First-principles data

* Mo3ReS8 (Imm2), at 3 GPa: PBE density of states N(E) averaged over approximately EF ± 0.4 eV 0.240 states/eV per atom
* Hf4CN3 (Pmmm), at 3 GPa: PBEsol density of states N(E) averaged over approximately EF ± 0.4 eV 0.268 states/eV per atom
* WHfS3Te (P-6m2): LDA density of states N(E) averaged over approximately EF ± 0.4 eV 0.315 states/eV per atom
* Ba3 O9 Ru2 Zr1 (P-3m1): PBEsol density of states N(E) averaged over approximately EF ± 0.4 eV 0.311 states/eV per atom, spin polarisation of the electronic states near the Fermi level -22.69 %, maximum spin magnetic moment on a single atom 1.337 μB
* Hf3Nb2O10 (I4/mmm), -1.2% biaxial strain in the (001) plane: r2SCAN (remark: doubtful: the average over energy may be far from the value at the Fermi level itself, and can even change the other way) density of states N(E) averaged over approximately EF ± 0.4 eV 0.544 states/eV per atom
* MoSiC2 (P3m1), P3m1 order with 38% unlike pairs: revPBE density of states N(E) averaged over approximately EF ± 0.4 eV 0.433 states/eV per atom
* Ge4 Si4 Ti3 Zr1 (C2), uniaxial strain ε = +0.5% along [001]: PBE density of states N(E) averaged over approximately EF ± 0.4 eV 0.375 states/eV per atom, strain energy 0.394 meV/atom, axial stress under uniaxial loading (tensile positive) 1.407 GPa
* Ti3O5 (C2/m): PBE (remark: doubtful) density of states N(E) averaged over approximately EF ± 0.4 eV 0.401 states/eV per atom
* Ni1 Pd5 Te6 (P-3m1): MS2 density of states N(E) averaged over approximately EF ± 0.4 eV 0.557 states/eV per atom
* InHgS (P4/mmm): r2SCAN (remark: doubtful) density of states N(E) averaged over approximately EF ± 0.4 eV 0.388 states/eV per atom
* Mo1 S8 Sn3 (R-3m), +1.2% equibiaxial strain in (0001): PW91 density of states N(E) averaged over approximately EF ± 0.4 eV 0.478 states/eV per atom
* Au1 Bi1 (P4/mmm): PBE density of states N(E) averaged over approximately EF ± 0.4 eV 0.417 states/eV per atom